Calculations on an O atom (neighbours Zn at 1.89 Å (which has 3 O), Zn at 2.07 Å (4 O), In at 2.29 Å (6 O), In at 2.32 Å (5 O); 2.3 Å from the defect) at an O vacancy (charge 0; the missing O was bonded to 5 Zn; nearest metals Zn at 1.7 Å, Zn at 1.8 Å, Zn at 2.0 Å, Zn at 2.1 Å and Zn at 2.5 Å) in amorphous InZnO_x (In/Zn = 1/2) with r2SCAN (remark: such values missed their lab check; a learned potential made the glass; it may ionize in a larger cell) yield a quadrupole coupling C_Q of ¹⁷O of 2.33 MHz and a field-gradient asymmetry η of 0.23. Calculations on an O atom (bonded to 4 Zn; 3.96 Å from the defect) at an O vacancy (charge 0; the missing O was bonded to 5 Zn; nearest metals Zn at 1.9 Å, Zn at 2.0 Å, Zn at 2.1 Å, Zn at 2.4 Å and Zn at 2.6 Å) in amorphous Ga-Zn oxide (Ga:Zn = 1:5) with HSE06 on r²SCAN geometries (remark: such values missed their lab check; a learned potential made the glass) yield a quadrupole coupling C_Q of ¹⁷O of -2.22 MHz. With HSE06 on r²SCAN geometries, we obtain for an O atom (bonded to 1 In, 1 Ga and 1 Zn; 3.48 Å from the defect) at an O vacancy (charge 0; the missing O was bonded to 1 In, 1 Ga and 1 Zn; nearest metals In at 2.3 Å, Zn at 2.3 Å, Ga at 2.6 Å, Ga at 2.6 Å and Zn at 3.2 Å) in amorphous In-Ga-Zn oxide (In:Ga:Zn = 1:4:1) (remark: such values missed their lab check; a learned potential made the glass; it may ionize in a larger cell; includes a lasting rearrangement of the glass) a quadrupole coupling C_Q of ¹⁷O of 4.47 MHz. With r2SCAN, we obtain for an O atom (bonded to 1 Ga and 3 Zn; 2.65 Å from the defect) at an O vacancy holding one H (charge -1; as H on metal; the missing O was bonded to 2 Ga and 1 Zn; nearest metals Ga at 1.4 Å, Ga at 2.0 Å, Zn at 2.0 Å, Ga at 3.3 Å and Ga at 3.5 Å) in amorphous GaZnO_x (Ga/Zn = 1/1) (remark: such values missed their lab check; a learned potential made the glass; metals trap two of the electrons; includes a lasting rearrangement of the glass) a quadrupole coupling C_Q of ¹⁷O of 2.17 MHz and a field-gradient asymmetry η of 0.32. With HSE06 on r²SCAN geometries, we obtain for an O atom (bonded to 1 In, 2 Ga and 1 Zn; 2.70 Å from the defect) at an O vacancy holding two H (charge 0; as two H on metals; the missing O was bonded to 2 In, 1 Ga and 1 Zn; nearest metals Zn at 2.1 Å, In at 2.2 Å, Ga at 2.3 Å, In at 2.4 Å and In at 3.3 Å) in amorphous In-Ga-Zn oxide (In:Ga:Zn = 1:2:1) (remark: such values missed their lab check; a learned potential made the glass) a quadrupole coupling C_Q of ¹⁷O of -2.91 MHz. Calculations on an O atom (bonded to 3 Ga; 3.77 Å from the defect) at an O vacancy holding one H (charge -1; as H on metal; the missing O was bonded to 2 In and 1 Ga; nearest metals In at 1.9 Å, In at 1.9 Å, Ga at 1.9 Å, In at 3.3 Å and Ga at 3.5 Å) in amorphous InGaO_x (In/Ga = 1/2) with HSE06 on r²SCAN geometries (remark: such values missed their lab check; a learned potential made the glass; metals trap two of the electrons, and in HSE06 such forms are almost never as stable as charge +1) yield a quadrupole coupling C_Q of ¹⁷O of 5.81 MHz. Calculations on an O atom (bonded to 2 In, 1 Ga and 1 Zn at 1.83 to 2.23 Å) in amorphous In-Ga-Zn oxide (In:Ga:Zn = 3:2:1) (defect-free, quenched sample 7) with LAK on r²SCAN geometries (remark: such values missed their lab check; a learned potential made the glass; the sign means little, as η is near 1) yield a quadrupole coupling C_Q of ¹⁷O of 2.19 MHz. Calculations on an O atom (bonded to 1 In and 3 Zn at 1.93 to 2.29 Å) (the lower in coupling of 2 such) in amorphous InZnO_x (In/Zn = 1/5) (quenched structure 3, no defects) with r²SCAN with semicore states (remark: such values missed their lab check; a learned potential made the glass; the sign means little, as η is near 1) yield a quadrupole coupling C_Q of ¹⁷O of -2.25 MHz. With LAK on r²SCAN geometries, we obtain for an O atom (bonded to 1 In and 2 Ga; 3.10 Å from the defect) at an O vacancy (charge 0; the missing O was bonded to 1 In and 2 Ga; nearest metals Ga at 1.5 Å, In at 1.9 Å, Ga at 2.4 Å, Ga at 3.3 Å and Ga at 3.7 Å) in a-InGaZnO (In:Ga:Zn = 2:3:1) (remark: such values missed their lab check; a learned potential made the glass) a quadrupole coupling C_Q of ¹⁷O of 6.25 MHz. With HSE06 on r²SCAN geometries, we obtain for an O atom (bonded to 1 Ga and 3 Zn; 3.21 Å from the defect) at interstitial H (charge +1; as a hydroxyl; nearest metals Zn at 2.2 Å, Ga at 2.5 Å, Zn at 2.5 Å, Zn at 2.9 Å and Ga at 3.0 Å) in amorphous GaZnO_x (Ga/Zn = 1/2) (remark: such values missed their lab check; a learned potential made the glass) a quadrupole coupling C_Q of ¹⁷O of -3.55 MHz. With r2SCAN, we obtain for an O atom (bonded to 3 Ga; 2.82 Å from the defect) at an O vacancy (charge 0; the missing O was bonded to 3 Ga; nearest metals Ga at 1.4 Å, Ga at 1.7 Å, Ga at 2.8 Å, Ga at 3.1 Å and Ga at 3.3 Å) in amorphous InGaO_x (In/Ga = 1/5) (remark: such values missed their lab check; a learned potential made the glass; includes a lasting rearrangement of the glass) a quadrupole coupling C_Q of ¹⁷O of 4.85 MHz and a field-gradient asymmetry η of 0.23. With HSE06 on r²SCAN geometries, we obtain for an O atom (bonded to 2 Ga and 2 Zn; 2.60 Å from the defect) at an O vacancy with one H 3.8 Å away (charge -1; as H on metal; the missing O was bonded to 1 In, 1 Ga and 2 Zn; the metals nearest to the vacant site are Zn at 1.6 Å, In at 1.6 Å, Zn at 2.1 Å, Zn at 2.4 Å and Ga at 2.9 Å) in a-InGaZnO (In:Ga:Zn = 1:1:4) (remark: such values missed their lab check; a learned potential made the glass; it may ionize in a larger cell; metals trap two of the electrons, and in HSE06 such forms are almost never as stable as charge +1) a quadrupole coupling C_Q of ¹⁷O of 3.40 MHz. Calculations on an O atom (bonded to 2 Ga and 1 Zn; 2.76 Å from the defect) at an O vacancy holding one H (charge -1; as H on metal; the missing O was bonded to 2 In, 1 Ga and 1 Zn; nearest metals In at 1.7 Å, Ga at 2.0 Å, In at 2.4 Å, Zn at 2.7 Å and Zn at 3.4 Å) in underdense amorphous InGaZnO4 of density 4.75 g/cm³ with HSE06 on r²SCAN geometries (remark: such values missed their lab check; a learned potential made the glass; it may ionize in a larger cell; metals trap two of the electrons, and in HSE06 such forms are almost never as stable as charge +1) yield a quadrupole coupling C_Q of ¹⁷O of 5.28 MHz. Calculations on an O atom (bonded to 2 Ga and 1 Zn at 1.83 to 1.96 Å) in a-InGaZnO (In:Ga:Zn = 2:1:2) (quenched structure 7, no defects) with LAK on r²SCAN geometries (remark: such values missed their lab check; a learned potential made the glass) yield a quadrupole coupling C_Q of ¹⁷O of 4.52 MHz. With r2SCAN, we obtain for an O atom (bonded to 3 In and 1 Zn; 2.17 Å from the defect) at an O vacancy holding two H (charge +2; as one H on metal and a hydroxyl; the missing O was bonded to 3 In; nearest metals In at 2.0 Å, In at 2.1 Å, In at 2.3 Å, Zn at 3.4 Å and In at 3.6 Å) in amorphous InZnO_x (In/Zn = 5/1) (remark: such values missed their lab check; a learned potential made the glass) a quadrupole coupling C_Q of ¹⁷O of 2.09 MHz and a field-gradient asymmetry η of 0.68. With r2SCAN, we obtain for an O atom (bonded to 1 In and 3 Zn; to 1 In and 2 Zn without the defect; 3.65 Å from the defect) at interstitial H (charge -1; as a hydroxyl; nearest metals Zn at 2.5 Å, In at 2.5 Å, Zn at 2.5 Å, Zn at 2.6 Å and In at 2.7 Å) in a-InGaZnO (In:Ga:Zn = 2:1:3) (remark: such values missed their lab check; a learned potential made the glass; it may ionize in a larger cell; metals trap two of the electrons, and in HSE06 such forms are almost never as stable as charge +1) a quadrupole coupling C_Q of ¹⁷O of -3.05 MHz and a field-gradient asymmetry η of 0.46. With r²SCAN with semicore states, we obtain for an O atom (bonded to 1 Ga and 2 Zn at 1.83 to 1.98 Å) in amorphous GaZnO_x (Ga/Zn = 2/1) (quenched structure 6, no defects) (remark: such values missed their lab check; a learned potential made the glass) a quadrupole coupling C_Q of ¹⁷O of 5.32 MHz. Calculations on an O atom (bonded to 2 In and 1 Ga; 2.84 Å from the defect) at an O vacancy with one H 2.7 Å away (charge -1; as H on metal; the missing O was bonded to 2 In and 1 Ga; the metals nearest to the vacant site are In at 1.5 Å, Ga at 1.7 Å, In at 2.9 Å, Zn at 3.2 Å and In at 3.3 Å) in amorphous In-Ga-Zn oxide (In:Ga:Zn = 3:1:1) with HSE06 on r²SCAN geometries (remark: such values missed their lab check; a learned potential made the glass; metals trap two of the electrons, and in HSE06 such forms are almost never as stable as charge +1; includes a lasting rearrangement of the glass) yield a quadrupole coupling C_Q of ¹⁷O of 6.17 MHz. Calculations on an O atom (bonded to 3 In at 2.08 to 2.13 Å) in amorphous InZnO_x (In/Zn = 1/3) (quenched structure 5, no defects) with LAK on r²SCAN geometries (remark: such values missed their lab check; a learned potential made the glass) yield a quadrupole coupling C_Q of ¹⁷O of 3.95 MHz. With LAK on r²SCAN geometries, we obtain for an O atom (bonded to 2 Ga and 1 Zn at 1.87 to 1.92 Å) in amorphous GaZnO_x (Ga/Zn = 5/1) (quenched structure 4, no defects) (remark: such values missed their lab check; a learned potential made the glass) a quadrupole coupling C_Q of ¹⁷O of 5.04 MHz. Calculations on an O atom (bonded to 3 In; 3.52 Å from the defect) at interstitial H (charge -1; as H on metal; nearest metals In at 1.8 Å, In at 2.6 Å, In at 2.9 Å, In at 3.0 Å and In at 3.1 Å) in a-InGaZnO (In:Ga:Zn = 10:1:1) with LAK on r²SCAN geometries (remark: such values missed their lab check; a learned potential made the glass; the structure isn't a minimum in HSE06; usually not the lowest form at this charge) yield a quadrupole coupling C_Q of ¹⁷O of 3.90 MHz. Calculations on an O atom (bonded to 3 Ga; 3.24 Å from the defect) at an O vacancy holding one H (charge -1; as H on metal; the missing O was bonded to 3 In and 1 Ga; nearest metals In at 1.6 Å, Ga at 1.7 Å, In at 2.4 Å, In at 2.4 Å and Ga at 3.6 Å) in amorphous InGaO_x (In/Ga = 1/1) with HSE06 on r²SCAN geometries (remark: such values missed their lab check; a learned potential made the glass; metals trap two of the electrons, and in HSE06 such forms are almost never as stable as charge +1) yield a quadrupole coupling C_Q of ¹⁷O of 7.24 MHz. With HSE06 on r²SCAN geometries, we obtain for an O atom (bonded to 3 In and 1 Ga; 3.88 Å from the defect) at interstitial H (charge -1; as a hydroxyl; nearest metals Ga at 2.3 Å, In at 2.4 Å, In at 2.5 Å, In at 2.7 Å and In at 2.8 Å) in amorphous In-Ga oxide (In:Ga = 2:1) (remark: such values missed their lab check; a learned potential made the glass; it may ionize in a larger cell; metals trap two of the electrons, and in HSE06 such forms are almost never as stable as charge +1) a quadrupole coupling C_Q of ¹⁷O of 2.01 MHz. Calculations on an O atom (bonded to 3 In and 1 Ga at 1.92 to 2.39 Å) in a-InGaZnO (In:Ga:Zn = 2:1:1) (quenched structure 8, no defects) with r²SCAN with semicore states (remark: such values missed their lab check; a learned potential made the glass) yield a quadrupole coupling C_Q of ¹⁷O of 2.64 MHz.